First-principles data

compound & symmetry & theory & result \\
\hline
CaFe$_3$Si$_4$O$_{12}$ & C2 & r²SCAN+U & largest on-site spin moment (sphere-integrated) 3.51 μB \\
ScMg$_2$ & C2/m & r²SCAN & largest on-site spin moment (sphere-integrated) 0.40 μB \\
TlCr3O8 & C2/m & r²SCAN+U & largest on-site spin moment (sphere-integrated) 2.30 μB \\
Rb$_2$Cu$_3$PdF$_{12}$ & R$\bar{3}$m & r²SCAN+U & largest on-site spin moment (sphere-integrated) 0.80 μB \\
Na$_2$MnPuS$_4$ & P2/m & r²SCAN & largest on-site spin moment (sphere-integrated) 4.35 μB \\
Sr$_3$LaMn$_2$W$_2$O$_{12}$ & P1 & r²SCAN+U & largest on-site spin moment (sphere-integrated) 4.16 μB \\
RbAgPuSe$_3$ & Cmcm & r²SCAN+rVV10 & largest on-site spin moment (sphere-integrated) 4.29 μB; total energy of the lowest non-AM ordering minus that of the lowest AM ordering -21 meV per magnetic atom \\
Hg2MnCl6 & C2/m & r²SCAN+U+rVV10 & largest on-site spin moment (sphere-integrated) 4.51 μB \\
Ni$_4$Mo$_4$O$_{17}$(O$_2$) & P1 & r²SCAN+U & largest on-site spin moment (sphere-integrated) 1.86 μB \\
LiNi$_2$TeO$_6$ & R3 & r²SCAN+U & largest on-site spin moment (sphere-integrated) 1.67 μB \\
AgCo5Se8 & Cm & r²SCAN & largest on-site spin moment (sphere-integrated) 1.64 μB \\
NaCu$_2$AcF$_8$ & I422 & r²SCAN+U & largest on-site spin moment (sphere-integrated) 0.79 μB; total energy of the lowest non-AM ordering minus that of the lowest AM ordering -0.5 meV per magnetic atom \\